Task: estimate the r2SCAN+rVV10 result for the Ag2MgSnSe4(0 0 1) surface [#121] (remark: may be polar).
Answer: surface energy per unit area 1.02 J/m2